gaseous Hf(vinyl)(NMe2)2, name: bis(dimethylamido)(vinyl)hafnium / ωB97M-V//ωB97X-D3(BJ) (remark: not checked against measurements) / adiabatic ionization energy: 5.39 eV